Simulation summary

crystal; case; theory; result
Al_Ru substitutional defect in the outermost plane of the stepped Ru(101̄5) facet; -; rev-vdW-DF2; "signed vertical distance of Al above the clean slab's top atoms 0.08 Å; deviation of the aluminum atom from the regular lattice position 0.08 Å; shortest d(Al–Ru) 2.63 Å; net charge on aluminum (Bader partitioning) 1.19 e; maximum relaxation distance of any host atom 0.07 Å"
Al in place of one Ir atom 2.2 Å below the stepped Ir(211) surface; -; rev-vdW-DF2; "signed vertical distance of Al above the clean slab's top atoms -2.27 Å; deviation of the aluminum atom from the regular lattice position 0.04 Å; shortest d(Al–Ir) 2.58 Å; net charge on aluminum (Bader partitioning) 2.16 e; maximum relaxation distance of any host atom 0.08 Å"
single aluminum solute atom on a substitutional site 4.5 Å below the (111) surface of palladium; -; rev-vdW-DF2; "signed vertical distance of Al above the clean slab's top atoms -4.51 Å; deviation of the aluminum atom from the regular lattice position 0.00 Å; shortest d(Al–Pd) 2.71 Å; net charge on aluminum (Bader partitioning) 1.83 e; maximum relaxation distance of any host atom 0.05 Å"
substitutional Al atom in the top layer of Cu(100); -; rev-vdW-DF2; "signed vertical distance of Al above the clean slab's top atoms 0.12 Å; deviation of the aluminum atom from the regular lattice position 0.12 Å; shortest d(Al–Cu) 2.55 Å; net charge on aluminum (Bader partitioning) 1.09 e; maximum relaxation distance of any host atom 0.02 Å"
substitutional Al atom in the top layer of Mo(100); -; rev-vdW-DF2; "signed vertical distance of Al above the clean slab's top atoms 0.13 Å; deviation of the aluminum atom from the regular lattice position 0.25 Å; shortest d(Al–Mo) 2.74 Å; net charge on aluminum (Bader partitioning) 0.46 e; maximum relaxation distance of any host atom 0.25 Å"
single Al_Si defect 5.6 Å beneath the Si-terminated ZrSi₂(021) surface; axes c < a < b; rev-vdW-DF2; "signed vertical distance of Al above the clean slab's top atoms -5.67 Å; deviation of the aluminum atom from the regular lattice position 0.22 Å; shortest d(Al–Si) 2.49 Å; shortest d(Al–Zr) 2.74 Å; net charge on aluminum (Bader partitioning) 0.43 e; maximum relaxation distance of any host atom 0.13 Å"
substitutional Al at a lattice site 3.4 Å below the ferromagnetic Ni(100) surface; -; rev-vdW-DF2; "signed vertical distance of Al above the clean slab's top atoms -3.43 Å; deviation of the aluminum atom from the regular lattice position 0.02 Å; shortest d(Al–Ni) 2.47 Å; net charge on aluminum (Bader partitioning) 1.93 e; change in the slab's magnetic moment -2.4 μB; maximum relaxation distance of any host atom 0.05 Å"
Al in place of one Ir atom 0.3 Å below the Al/Ir-terminated IrAl(110) surface; -; rev-vdW-DF2; "signed vertical distance of Al above the clean slab's top atoms 0.05 Å; deviation of the aluminum atom from the regular lattice position 0.30 Å; shortest d(Al–Ir) 2.56 Å; distance from the Al atom to its nearest Al neighbor 2.83 Å; net charge on aluminum (Bader partitioning) 1.36 e; maximum relaxation distance of any host atom 0.46 Å"